Au$_{2}$Cu$_{6}$Pt$_{4}$Y(011) surface (Immm) by r²SCAN -> WF 4.80 eV
ZnPt$_{2}$(100) surface (P2/m) by r²SCAN -> WF 5.14 eV
Nb$_{2}$Mg$_{2}$CSe$_{2}$Cl$_{2}$(0001) surface (P$\bar{3}$m1) by r²SCAN+rVV10 -> WF 4.01 eV
ZrEu$_{4}$N$_{4}$(20$\bar{3}$) surface (C2/m) by r²SCAN -> WF 2.30 eV